Simulation summary

hexagonal zinc telluride (P6_3mc), +1.12% shear strain between [1-100] and [11-20] by r2SCAN -> energy relative to the unstrained cell 0.272 meV/atom, shear stress 0.276 GPa
RhSn2 (Fm-3m) by PBEsol -> lowest optical phonon at the zone centre (negative if imaginary) 143.3 cm⁻¹